[r²SCAN] D03 Ta3W (space group Fm-3m), (331)-oriented surface: surface formation energy = 3.02 J m-2
[r²SCAN+rVV10] Br2Mn4Se3 (space group P-3m1): atomic volume = 24.1 A^3/atom
[r²SCAN] FNSc2 (space group P63/mmc): bulk elastic modulus = 113 GPa
[PBEsol] Pd2HfGa (space group P63/mmc), (21-30) surface: vacuum work function = 4.28 eV